According to HSE06 hybrid DFT, wz-Zn<sub>0.67</sub>Mg<sub>0.33</sub>O with Al and compensating vacancies on 4.17% and 2.08% of the cation lattice sites, respectively (relaxed lattice parameters and positions (zero stress), one Zn<sub>29</sub>Mg<sub>16</sub>Al<sub>2</sub>O<sub>48</sub> SQS, no configurational averaging) (remark: not checked against measurements) has an electromechanical coupling kt² of 11.5 %. At the DFT-LDA level, zinc- and tantalum-codoped wurtzite GaN, with 33.3% and 16.7% of cation sites occupied, respectively (relaxed lattice parameters and positions (zero stress), one Ga<sub>24</sub>Zn<sub>16</sub>Ta<sub>8</sub>N<sub>48</sub> SQS, no configurational averaging) (remark: not checked against measurements) shows an electromechanical coupling kt² of 7.3 %. At the HSE06 hybrid DFT level, magnesium- and silicon-codoped wurtzite Al<sub>0.75</sub>Sc<sub>0.25</sub>N, with 4.17% and 4.17% of cation sites occupied, respectively (relaxed lattice parameters and positions (zero stress), one Al<sub>32</sub>Sc<sub>12</sub>Si<sub>2</sub>Mg<sub>2</sub>N<sub>48</sub> SQS, no configurational averaging) (remark: the same calculation in r2SCAN+rVV10 missed its lab check) shows an electromechanical coupling kt² of 16.6 %. According to HSE06 hybrid DFT, lithium- and silicon-codoped wurtzite AlN, with 12.5% and 25% of cation sites occupied, respectively (relaxed lattice parameters and positions (zero stress), one Al<sub>30</sub>Si<sub>12</sub>Li<sub>6</sub>N<sub>48</sub> SQS, no configurational averaging) (remark: the same calculation in r2SCAN+rVV10 missed its lab check) has an electromechanical coupling kt² of 7.1 %.